First-principles data

formula; case; method; remark; E_ads of the molecule (negative = bound) [eV]
a-Si₃N₄ slab terminated by NH₂ (4.3 nm⁻²) and NH (4.3 nm⁻²); "bis(ethylcyclopentadienyl)ruthenium adsorbed on a full inhibitor layer of butanoic acid (bound by nPrCOOH + NH2* → C4H7O2* + NH3; 4.3 per nm²), less one molecule per cell,, surface cell area 1.16 nm²"; r2SCAN+rVV10; "not checked against measurements; one patch of a glass that a learned potential made; the slab has a lower form"; -0.79